DFT results

| crystal | space group | case | method | remark | result |
|---|---|---|---|---|---|
| GaAl2P2As | I-4m2 | +1.5% uniaxial strain along [110] | rSCAN | - | calculated energy band gap 1.8 eV |
| LaNiAl4Ge2 | R-3m, No. 166 | -1% biaxial strain in the (0001) plane | HISS+SOC | - | calculated energy band gap 0.0 eV |
| CaY2Ru | P4/mmm | - | DFT (PBEsol) | doubtful | average band velocity magnitude at EF 2.596 10⁵ m/s |
| HfScCu | P4/nmm, No. 129 | on the lattice of HfTiCu | r2SCAN meta-GGA | - | spin polarization near the Fermi level -5.81 % |
| In3PAsSb | C222_1, No. 20 | - | mBEEF | - | ΔHf -0.3 eV atom⁻¹ |
| D1a WNi4 | - | -2.4% uniaxial strain along [110] | MEAM (force field) | - | strain-induced change in total energy 4.562 meV/atom; tension-positive uniaxial stress -5.331 GPa |
| Pb5C4Ge | I-4m2, No. 119 | +1% biaxial strain in the (001) plane | HSE06 hybrid DFT | - | density of states within about 0.2 eV of the Fermi energy 0.146 states/eV per atom; strain-induced change in total energy 1.657 meV/atom; average in-plane stress (tensile positive) 1.168 GPa |
| ordered Cd0.25Hg0.75Te0.25Se0.75 | Cm, No. 8 | - | DFT-LDA | - | mean atomic volume 29 Å3/atom |